DFT results

CsRbZrCl<sub>6</sub> in #216 by SCAN (remark: doubtful: it includes the strain energy of another functional's geometry) → energy relative to the composition-weighted average of Rb<sub>2</sub>ZrCl<sub>6</sub> and Cs<sub>2</sub>ZrCl<sub>6</sub> in their Fm-3m forms 1.766 meV/atom